DFT results

Q: What does r2SCAN+rVV10 shifted to the HSE06 gap give for Cs4RbCuSb2 (R-3m)?
A: The calculated blueshift of the absorption onset from the bandgap is 0.54 eV, the E_onset (direct absorption, α = 10/μm) is 2.07 eV, the direct optical absorption coefficient α at λ = 589 nm is 13 per μm and the ideal solar cell efficiency for a 0.5 μm thick absorber with direct absorption only is 17.3 %.

Task: estimate the r2SCAN+rVV10 shifted to the HSE06 gap result for C17H13NO3 (P-1).
Answer: calculated blueshift of the absorption onset from the bandgap 0.03 eV, E_onset (direct absorption, α = 10/μm) 2.51 eV, direct optical absorption coefficient α at λ = 589 nm 0.00 per μm and ideal solar cell efficiency for a 0.5 μm thick absorber with direct absorption only 10.7 %

Task: estimate the r2SCAN shifted to the HSE06 gap result for Na3Ca2ReO6 (C2/m).
Answer: calculated blueshift of the absorption onset from the bandgap 0.02 eV, E_onset (direct absorption, α = 10/μm) 1.87 eV, direct optical absorption coefficient α at λ = 589 nm 0.00 per μm and ideal solar cell efficiency for a 0.5 μm thick absorber with direct absorption only 11.3 %

Q: What does r2SCAN+U shifted to the HSE06 gap give for MoSmBa2O6 (P-1) (remark: 4f levels left out)?
A: The calculated blueshift of the absorption onset from the bandgap is 1.82 eV, the E_onset (direct absorption, α = 10/μm) is 3.12 eV, the direct optical absorption coefficient α at λ = 589 nm is 0.48 per μm and the ideal solar cell efficiency for a 0.5 μm thick absorber with direct absorption only is 11.6 %.